We ran DFT-r2SCAN on the Ir(W) defect (8-fold site) in W2As3 [C2/m] (on 1 of 12 sublattice sites) and found that its electronic density of states near the Fermi level (within about 0.4 eV) is 0.346 states/eV per atom.

We ran DFT-PBEsol on Ta4N3 [Fmmm] and found that its electronic density of states near the Fermi level (within about 0.4 eV) is 0.328 states/eV per atom.

When ScIr2NiB [P4/mmm] is calculated with DFT-PBEsol, the electronic density of states near the Fermi level (within about 0.4 eV) is 0.312 states/eV per atom.

We ran DFT (LDA) on the Sb(In) defect (site 1 of 2) in In3Te4 [R-3m] (on 1 of 12 sublattice sites) and found that its electronic density of states near the Fermi level (within about 0.4 eV) is 0.292 states/eV per atom.

We ran DFT-PBEsol on Ca substituting for Ba (site 2 of 2) in 6H-BaFeO3 [P63/mmc] (1 in 6) and found that its electronic density of states near the Fermi level (within about 0.4 eV) is 0.266 states/eV per atom, its spin polarization near EF is -50.98 %, its cell spin magnetic moment is 19.99 μB and its maximum local spin moment is 3.393 μB.

We ran HSEsol on the Sr(Ca) defect in Ca2RhPt3Si4 [C222] (on 1 of 6 sublattice sites) and found that its electronic density of states near the Fermi level (within about 0.4 eV) is 0.282 states/eV per atom.

When the As(P) defect in Hf2PSe [R3m] (14.3% As substitution) is calculated with DFT-r2SCAN, the electronic density of states near the Fermi level (within about 0.4 eV) is 0.551 states/eV per atom.

We ran DFT-r2SCAN on the Zr(Hf) defect in Hf2GaAl3 [R-3m] (on 1 of 8 sublattice sites) and found that its electronic density of states near the Fermi level (within about 0.4 eV) is 0.321 states/eV per atom.